Crystal	Symmetry	System	Functional	Result
GaNa$_{3}$K$_{6}$Sb$_{4}$	P6$_{3}$/mmc	C$_{\mathrm{Sb}}$ center, site 6h at 0.48 0.96 0.25	DD-RSH-CAM	transition level above valence band (+2/+1) 0.56 eV; transition level below conduction band (+2/+1) 1.16 eV; transition level above valence band (+1/0) 0.66 eV; transition level below conduction band (+1/0) 1.06 eV; transition level above valence band (0/-1) 1.36 eV; transition level below conduction band (0/-1) 0.36 eV
VGaO$_{4}$	Cmcm	H$_{\mathrm{i}}$ center	DD-RSH-CAM	transition level above valence band (+1/0) 3.22 eV; transition level below conduction band (+1/0) 3.10 eV